GGA-PBEsol run on HfTiV2O8 in P1 finished: magnetic moment = 0.17 μ_B/atom
HSE run on TiGaCl6 in R3 finished: magnetic moment = 0.12 μ_B/atom
GGA-PBE run on zirconium cobalt hydride in Cmcm, (100) surface plane, 3.5 Å film finished: magnetic moment = 0.25 μ_B/atom
DFT-LDA run on CrS2 in I-42d, (110) surface, 5.4 Å film (remark: doubtful: the cells may differ in a second way, such as a distortion that only some of them made, so their differences needn't come from the stated change) finished: magnetic moment = 0.58 μ_B/atom
DFT-LDA run on EuO in Fm-3m finished: magnetic moment = 3.50 μ_B/atom; vs experiment: saturation moment per atom = 3.4 μB (ground state)
GGA-PBE run on BeFeNiSi, (110)-oriented film, about 8 Å thick, with Mg for the outermost Be (remark: doubtful) finished: magnetic moment = 0.14 μ_B/atom
GGA-PBE run on Li2CuMoWO8 in P1 finished: magnetic moment = 0.08 μ_B/atom
GGA-PBEsol run on MnCoAl2 in P4/mmm, (110) surface plane, 4.0 Å film finished: magnetic moment = 0.65 μ_B/atom
GGA-PBE run on CuRu3 in Pm-3m finished: magnetic moment = 0.39 μ_B/atom
LDA (VWN) run on MnFeO2 in I41/amd, (001) surface plane, 8.9 Å film finished: magnetic moment = 2.11 μ_B/atom
GGA-PBEsol run on CoNi2Cu2 in I4/mmm finished: magnetic moment = 0.49 μ_B/atom
LDA+U run on H2FeO2 in P-3m1 (remark: doubtful: the run may have ended in a false, metastable or unconverged electronic or spin state) finished: magnetic moment = 0.80 μ_B/atom